Calculated properties

crystal  symmetry  case  functional  remark  ²⁷Al Fermi contact coupling A_iso [MHz]  ²⁷Al anisotropic hyperfine constant b (A∥ = a + 2b) [MHz]
alpha-Al₂O₃  -  Zr–Ca defect pair (ZrAl–CaAl), charge +2, spin 1, about C1 symmetry, nucleus: Al with 6 O at 1.80 to 2.19 Å, 2.19 Å from the atom with the most spin  PBEsol on HSE06 geometries  the isotropic part lacks core polarization  -6.89  0.09
wurtzite AlN  P63mc  Mg on Al's site next to Si on Al's site, charge +1, spin 1/2, about C1 symmetry, nucleus: Al with 4 N at 1.89 to 1.90 Å, 2.87 Å from the atom with the most spin  HSE06  rough, as it's sensitive to the k-mesh; the isotropic part lacks core polarization  8.79  0.44